## GaCdMn₂ [#123]
DFT (PBEsol) results
orbital moment of the most magnetic element: 0.011 μB

## Cu₂NiFe [#99]
optPBE-vdW results
orbital moment of the most magnetic element: 0.068 μB

## Heusler AlCo₂Ta, +1% biaxial strain in the (110) plane
DFT (PBEsol) results
orbital moment of the most magnetic element: 0.054 μB
energy relative to the unstrained cell: 3.025 meV/atom
mean in-plane stress, positive in tension: 3.944 GPa

## GaRuMnNb [#216], -4.5% biaxial strain in the (001) plane, other dimensions held
DFT (PBEsol) results
orbital moment of the most magnetic element: 0.028 μB
energy relative to the unstrained cell: 101.5 meV/atom
mean in-plane stress, positive in tension: -28.89 GPa

## Co₇W [#225], +2% biaxial strain in the (001) plane, other dimensions held
r2SCAN meta-GGA results
remark: doubtful
orbital moment of the most magnetic element: 0.074 μB
energy relative to the unstrained cell: 12.39 meV/atom
mean in-plane stress, positive in tension: 5.509 GPa

## MnRhNiAl [Pmmm], on the lattice of MnRhNiGa
DFT-LDA results
orbital moment of the most magnetic element: 0.019 μB

## GaFe₅Ge₂ [#139]
DFT-LDA results
orbital moment of the most magnetic element: 0.011 μB
Poisson's ratio (Hill average): 0.289
longitudinal speed of sound in a polycrystal: 6.605 km/s
transverse speed of sound in a polycrystal: 3.597 km/s
elastic Debye temperature: 539.4 K

## MnPtCu2 [P4/mmm], at 5 GPa
DFT (PBEsol) results
orbital moment of the most magnetic element: 0.011 μB

## Al₃Cr₄Nb [#123]
rVV10 results
orbital moment of the most magnetic element: -0.007 μB
Poisson's ratio (Hill average): 0.243
longitudinal speed of sound in a polycrystal: 6.809 km/s
transverse speed of sound in a polycrystal: 3.969 km/s
elastic Debye temperature: 539.1 K

## GaNi₂Fe [#123], at 2.5 GPa
rVV10 results
orbital moment of the most magnetic element: 0.086 μB

## Fe3Al [Fm-3m], -1.2% uniaxial strain along [111]
DFT (PBEsol) results
orbital moment of the most magnetic element: 0.052 μB
energy relative to the unstrained cell: 2.040 meV/atom
uniaxial stress, positive in tension: -4.542 GPa

## Mg6MnO8 [Fm-3m], +0.5% uniaxial strain along [001]
DFT (PBEsol) results
remark: doubtful: the differences between the cells may be largely numerical noise or rounding
orbital moment of the most magnetic element: -0.016 μB

## VMnAl2 [P4/mmm], +1.5% biaxial strain in the (001) plane
r2SCAN meta-GGA results
remark: doubtful
orbital moment of the most magnetic element: 0.018 μB
energy relative to the unstrained cell: 4.856 meV/atom
mean in-plane stress, positive in tension: 3.385 GPa

## PdMnCo₂ [#129]
r2SCAN meta-GGA results
remark: doubtful
orbital moment of the most magnetic element: 0.013 μB

## Ni2MnGa [I4/mmm]
N12 results
orbital moment of the most magnetic element: 0.029 μB

## CoV [#221], +1.5% uniaxial strain along [111]
DFT-LDA results
orbital moment of the most magnetic element: 0.032 μB
energy relative to the unstrained cell: 1.939 meV/atom
uniaxial stress, positive in tension: 3.686 GPa